Simulation summary

[r2SCAN] Mg14ZrZn (P-6m2): bulk modulus B = 45 GPa
[r2SCAN+rVV10] C₆H₆AgN₃O₄ (P2₁/c): calculated direct gap Eg^dir = 3.56 eV
[r2SCAN+rVV10] Np2 Rb3 S6 Sc1 (C2/m): enthalpy of formation = -1.94 eV/atom
[r2SCAN] Ba1 Mg3 Rh2 (Cmcm): V/N = 21.9 Å^3/atom
[r2SCAN] O2 Sc1 Se1 Y1 (P2₁/m): modulus of rigidity = 42.1 GPa, Young modulus = 109 GPa, lateral contraction ratio ν = 0.30, ρ = 4.73 g/cm3, inverse volume compressibility = 81.7 GPa, Ranganathan–Ostoja-Starzewski anisotropy index = 2.3
[r2SCAN] perovskite potassium zinc trifluoride: 3p-projected electron count per K site in the occupied bands = 6.0, occupied K 3p band center relative to the valence band maximum = -10.81 eV, 3d-projected electron count per Zn site in the occupied bands = 10, occupied Zn 3d band center relative to the valence band maximum = -3.31 eV, 2p-projected electron count per F site in the occupied bands = 5.8, occupied F 2p band center relative to the valence band maximum = -2.76 eV
[r2SCAN] Nb1 Se4 (P4/mcc): Re(ε) at 633 nm = 12, Im(ε) at 633 nm = 9.8
[HSE06] C₈H₁₆O₅Sn (C2/c): calculated direct gap Eg^dir = 4.82 eV, calculated Eg (with SOC) = 4.76 eV, calculated minimum direct band gap with spin-orbit coupling = 4.82 eV